{"formula": "[NbO(C3H2O4)(OH)2(H2O)]⁻(aq)", "case": "distorted octahedral, singlet, ligand bound by 2 carboxyl O; ligand, in any protonation state: malonate", "xc": "ωB97M-V/SMD//B3LYP-D4 with no outer waters", "lowest niobium–carboxyl oxygen Wiberg bond order": 0.45, "largest niobium–carboxyl oxygen Wiberg bond order": 0.46, "Nb–O(oxo) WBI": 1.84, "smallest WBI between Nb and coordinated OH⁻": 0.81, "largest Nb–hydroxide Wiberg bond order": 0.82, "WBI(Nb–OH₂)": 0.16}